Simulation summary

compound	system	theory	remark	result
Al2O3/GaN(0001)	O atom (bonded to 3 Al at 1.81 to 1.85 Å; 2.6 Å from the defect's centre; 5.0 Å into the amorphous Al2O3 from the interface at the Ga face (0001) of GaN) at an O vacancy (charge +2; 3.6 Å into the amorphous Al2O3 from the interface at the Ga face (0001) of GaN) in a stack	r2SCAN ΔSCF on HSE06 geometries	atoms' shifts narrowly missed their lab check; one small model of the interface; the glass has partly ordered; includes a wider rearrangement of the stack	O 1s BE shift (reference: mean peak position inside the amorphous Al2O3, defect absent) 0.92 eV
a-InGaZnO (In:Ga:Zn = 5:1:6)	O atom (neighbours Zn at 1.96 Å (which has 4 O), Zn at 1.99 Å (4 O), In at 2.05 Å (5 O); 3.53 Å from the defect) at an O vacancy (charge 0; the missing O was bonded to 2 In and 1 Ga; nearest metals Ga at 1.5 Å, In at 1.8 Å, Zn at 3.2 Å, In at 3.3 Å and Zn at 3.4 Å)	r2SCAN ΔSCF	not checked against measurements; a learned potential made the glass; includes a lasting rearrangement of the glass	core-electron binding energy shift ΔCEBE of O 1s from the O mean in the defect-free film -0.38 eV